First-principles data

tetragonal SnZn2S4 [#121], holes by r2SCAN + spin-orbit coupling => highest power factor normalised by the relaxation time at room temperature 21 ×10¹⁰ W/(m K² s), highest power factor normalised by the relaxation time at 600 K 56 ×10¹⁰ W/(m K² s), highest power factor normalised by the relaxation time at 900 K 80 ×10¹⁰ W/(m K² s)
rhombohedral TiIn3Y3Te8 [#166] by r2SCAN+rVV10 => root mean square atomic displacement (Y, ∥ c, 298 K) 0.114 Å, rms displacement of Y perpendicular to c at 298 K 0.101 Å, root mean square atomic displacement (In, ∥ c, 298 K) 0.134 Å, rms displacement of In perpendicular to c at 298 K 0.147 Å, root mean square atomic displacement (Ti, ∥ c, 298 K) 0.109 Å, rms displacement of Ti perpendicular to c at 298 K 0.115 Å
tetragonal MnRbAs [#129], at 300 K by r2SCAN+rVV10 => third-order force as a percentage of the second-order force for classical thermal displacements 22, four-phonon percentage of the total scattering rate of heat-carrying phonons 8, percentage of κ_lat carried by phonon coherences 1
PdSeO3 [C2/m], at 300 K by r2SCAN+rVV10 => median group velocity of heat-carrying phonons along the direction of lowest thermal conductivity 1.3 km/s, median phonon lifetime (heat-carrying modes, minimum-κ direction) 17 ps
cubic RuFeBa2O6 [#225] by r2SCAN+U (remark: without LO-TO splitting) => highest-frequency Γ mode without LO–TO splitting 711 cm^-1
Cu6WSiS8 [P63mc], at 600 K by r²SCAN => third-order force as a percentage of the second-order force for classical thermal displacements 28, four-phonon percentage of the total scattering rate of heat-carrying phonons 20, percentage of κ_lat carried by phonon coherences 6
orthorhombic PdAg2O2 [#71], electrons by r2SCAN + spin-orbit coupling (remark: The undoped crystal's own electrons and holes change the coefficient by 10 μV/K or more up to 10¹⁸ per cm³ at 300 K, up to 10¹⁹ at 600 K and up to 10²⁰ at 900 K, and the second set's often at heavier doping and lower temperature too. Those values hang on the gap, and on giving electrons and holes the same relaxation time. r2SCAN usually makes a gap too narrow. HSE06 gives these bands a gap of 1.10 eV) => highest power factor normalised by the relaxation time at room temperature 8.7 ×10¹⁰ W/(m K² s), highest power factor normalised by the relaxation time at 600 K 25 ×10¹⁰ W/(m K² s), highest power factor normalised by the relaxation time at 900 K 44 ×10¹⁰ W/(m K² s)
rhombohedral BaZnC2O6 [#148], electrons by HSE06 + spin-orbit coupling => Seebeck coefficient α for a doping density of 1e+18/cm³ at 600 K -557 μV/K, Seebeck coefficient α for a doping density of 1e+19/cm³ at 600 K -360 μV/K, Seebeck coefficient α for a doping density of 1e+20/cm³ at 600 K -174 μV/K, Seebeck coefficient α for a doping density of 1e+21/cm³ at 600 K -52 μV/K
tetragonal Al3CuP2Se2 [#115], Se 3d5/2 core level by HSE => EB measured from E_VBM 53.31 eV
tetragonal Ga2Ni [#139] by r²SCAN => energy below which phonons contribute half of the electrical resistivity at 77 K 14 meV
monoclinic Fe4ErBaO7 [#5] by r2SCAN+U (remark: has imaginary modes) => largest imaginary phonon frequency -134 cm^-1, maximum phonon wavenumber 661 cm^-1, highest longitudinal-optic mode frequency at the Brillouin zone centre 648 cm^-1
trigonal RhAgSrF6 [#149] by r²SCAN (remark: has imaginary modes; without LO-TO splitting) => highest-frequency Γ mode without LO–TO splitting 528 cm^-1